DFT results

At the PBEsol level, Si: silicon with 1 Cu, 1 Si and 2 H added, in charge state +1, structure 6b4720 shows an energy referenced to the starting point of -0.77 eV.